Simulation summary

Calculations on ZnCd3STe3 (Cm) with HSE yield a mh* (harmonic average over directions) of 0.268 m_0, a Hill-averaged shear modulus GH of 17.73 GPa, a polycrystalline Young's modulus (Hill) of 47.11 GPa, a Γ-point frequency of the computational cell's topmost phonon branch of 269.4 cm^-1, an E_mix (ref. Zn₄STe₃ and Cd₄STe₃, both I4̄2m) of 3.742 meV/atom and a Poisson's ratio (Hill) of 0.328. With mBEEF, we obtain for tetragonal Ca₃Hg₂Ga (P4/mmm, no. 123) a calculated energy band gap of 0.00 eV. With BEEF-vdW, we obtain for trigonal HgAlTeI (P3m1, no. 156) a CBM effective mass of 0.21 m_0. Calculations on orthorhombic KLi₂Sb (Pmmn, no. 59) with PET-OMAD-S+D3(BJ) (machine-learned potential) (remark: without LO-TO splitting) yield a top zone-centre optical mode of 412 cm^-1. Calculations on monoclinic AlInSi₂O₇ (C2, no. 5) with GGA-PBEsol yield a Hill-averaged shear modulus GH of 68.86 GPa, a polycrystalline Young's modulus (Hill) of 182.4 GPa, a Poisson's ratio (Hill) of 0.325, a polycrystalline longitudinal sound velocity of 7.794 km s⁻¹ and a shear sound speed (polycrystalline) of 3.971 km s⁻¹. Calculations on WC-type ZrSe (P6̄m2, no. 187) with HSE yield a lowest zone-center optical phonon frequency (negative if imaginary) of 238.3 cm^-1. Calculations on tetragonal K₂HgSnSe₄ (I4̄2m, no. 121) (+1.5% (001) biaxial strain) with SG4 yield a calculated lowest direct bandgap of 1.588 eV. With LDA, we obtain for orthorhombic silicon(IV) oxide (Ama2, no. 40) a calculated energy band gap of 5.60 eV. When SiO2 (phase not stated) is measured, the band gap is 9.0 eV (indirect). With MACE-MPA-0 (machine-learned potential), we obtain for ZrTi3Si4 (Cm) (+2% uniaxial strain along [100]) a strain-induced change in total energy of 2.719 meV/atom and a uniaxial stress (tension positive) of 2.805 GPa. Calculations on tetragonal SrMgAl (P4/nmm, no. 129) with HSE yield an elastic stiffness c33 of 33.83 GPa, an elastic stiffness c44 of 21.42 GPa, a Poisson's ratio (Hill) of 0.302, a polycrystalline longitudinal sound velocity of 4.469 km s⁻¹, a shear sound speed (polycrystalline) of 2.382 km s⁻¹ and a θD from the mean sound velocity of 255.9 K. Calculations on CoZn3 (I4/mmm) with PBEsol+DMFT yield a maximum dynamically screened moment of a d shell in the paramagnetic state of 0.406 Bohr magnetons, a max. instantaneous d moment of 1.336 Bohr magnetons and a quasiparticle mass renormalization of 1.652. Calculations on trigonal ScYN₂ (P3̄m1, no. 164) with PET-OMAD-S (machine-learned potential) yield an incompressibility of 179 GPa. Calculations on trigonal RbScTe₂ (P3̄m1, no. 164) with PET-OMAD-S (machine-learned potential) yield an atomic volume of 33.1 Å³ per atom. Calculations on CoNiGe2Si2 (R-3m) with SevenNet-0 (machine-learned potential) yield an atomic volume of 14.2 Å³ per atom. Calculations on orthorhombic Mg₄SeTe₃ (Pmn2₁, no. 31) with TPSSh yield a calculated energy band gap of 3.25 eV. With GGA-PBEsol, we obtain for tetragonal Cr₃WSb₈ (P422, no. 89) (-2.4% (110) biaxial strain) a magnetic moment of 0.53 μ_B/atom. Calculations on rhombohedral KAuH₂ (R3̄m, no. 166) with PET-MAD-S 1.6 (machine-learned potential) (remark: doubtful: it relaxed to a cell whose proportions differ from the given one's by over 8%; without LO-TO splitting) yield a top zone-centre optical mode of 1982 cm^-1. With TPSS, we obtain for Ti3VMo2Ru2N4 (C2) (remark: doubtful: it includes the strain energy of another functional's geometry) an E_mix (ref. Ti₂MoRuN₂ and V₂MoRuN₂, both Imm2) of 5.937 meV/atom. Calculations on orthorhombic CdZn₂S₂Se (C222, no. 21) (+1.5% (001) biaxial strain, out-of-plane dimension fixed) with r²SCAN (remark: without LO-TO splitting) yield a top zone-centre optical mode of 305 cm^-1. With PET-MAD-S 1.6 (machine-learned potential), we obtain for rhombohedral thallous hexafluorophosphate (R3̄, no. 148) a lowest zone-center optical phonon frequency (negative if imaginary) of 54.13 cm^-1. Calculations on orthorhombic SnPbGe₂ (Pmc2₁, no. 26) with PET-OMAD-S (machine-learned potential) yield an atomic volume of 30.1 Å³ per atom. With PBEsol0, we obtain for 1T-platinum disulphide ([11̄00]–[0001] shear strain: +2.25%) a calculated energy band gap of 1.89 eV. In experiments on unstrained PtS2 (P-3m1), the band gap is 0.95 eV. With LDA, we obtain for monoclinic VPb₂I₆ (C2/m, no. 12) a maximum site-projected spin moment of 2.508 Bohr magnetons and a mh* (harmonic average over directions) of 1.144 m_0. Calculations on orthorhombic Cu₂HgZrSe₂Te₂ (Fmm2, no. 42) (+2% (100) biaxial strain) with HSE yield a calculated lowest direct bandgap of 1.252 eV, a strain-induced change in total energy of 5.249 meV/atom and an average of the two in-plane principal stresses (tension taken as positive) of 1.514 GPa.